Computed values

rhombohedral MgMnTa2Se6 (space group R-3m)
functional: r²SCAN+rVV10
formation energy: -0.86 eV per atom

triclinic Ti2CN4 (space group P-1)
functional: r²SCAN+rVV10
cell volume per atom: 12.4 A^3/atom

orthorhombic Zr3Nb2Sn2Si (space group Cmcm)
functional: r²SCAN
magnetic moment per atom: 0.00 μB per atom

cubic cadmium bromide (space group Pa-3)
functional: r²SCAN+rVV10
incompressibility: 50 GPa